Compound, Symmetry, Functional, Remark, Mixing enthalpy with respect to F-43m HgS and F-43m BeS [meV per atom]
Be3HgS4, "P-43m, No. 215", PBE, doubtful: it includes the strain energy of another functional's geometry, 90.2